compound	symmetry	case	theory	result
SrSiF6	R-3m	-	HSE06	volume per atom 11.9 Å3/atom
hexagonal Co<sub>3</sub>H	P6<sub>3</sub>22	transition: Curie	PBE linear response, mean field	Curie temperature T<sub>C</sub> in the mean-field approximation (linear-response method) 1959 K
orthorhombic Na<sub>3</sub>FeO<sub>2</sub>	Fmmm	-	r2SCAN	highest magnetic moment on any atom 2.59 Bohr magnetons; saturation magnetisation μ_0M_s 0.00 T
trigonal Mg<sub>3</sub>Cd<sub>3</sub>Bi<sub>4</sub>	P3m1	-	r2SCAN	total magnetic moment per atom 0.00 Bohr magnetons per atom
orthorhombic LiSrScTe<sub>3</sub>	Cmcm	-	r2SCAN+rVV10	bulk modulus B 41 GPa
trigonal Ga<sub>3</sub>O<sub>2</sub>	P-3m1	-	r2SCAN	ΔE<sub>f</sub> -1.27 eV per atom
tetragonal Sc<sub>5</sub>Ga<sub>3</sub>	I4/mcm	-	r2SCAN	volume per atom 20.4 Å3/atom
Al2TiO5	P-1	-	r2SCAN+rVV10	volume per atom 9.3 Å3/atom
cubic TlNiCl<sub>3</sub>	Pm-3m	-	r2SCAN+U+rVV10	ΔE<sub>f</sub> -1.06 eV per atom
orthorhombic AlOF	Pnma	-	PBE	volumetric mass density 3.28 g/cc; decomposition energy ΔE<sub>d</sub> (compound minus competing phases) 60 meV atom⁻¹; E<sub>coh</sub> per atom 5.73 eV per atom
tolovkite (IrSbS)	P2<sub>1</sub>3	-	DD-r2SCANH with spin-orbit coupling	calculated energy gap 1.94 eV
CuPtF6	I4/m	-	r2SCAN	calculated smallest valence-to-conduction band separation at the same k-point 0.54 eV
orthorhombic BNI	Aem2	-	HSE06	calculated energy gap 1.45 eV
TlGeBr3	Pnma	-	r2SCAN+rVV10	total magnetic moment per atom 0.00 Bohr magnetons per atom
monoclinic Li<sub>4</sub>BO<sub>2</sub>I<sub>3</sub>	Cm	-	PBE	volumetric mass density 2.98 g/cc; decomposition energy ΔE<sub>d</sub> (compound minus competing phases) 52 meV atom⁻¹; E<sub>coh</sub> per atom 3.93 eV per atom
rhombohedral Fe<sub>3</sub>AlC	R-3m	-	r2SCAN	highest magnetic moment on any atom 2.13 Bohr magnetons; saturation magnetisation μ_0M_s 0.00 T; Fermi-level spin polarization magnitude 0.0 %; FM stabilisation energy against the most favourable competing order -82 meV per magnetic atom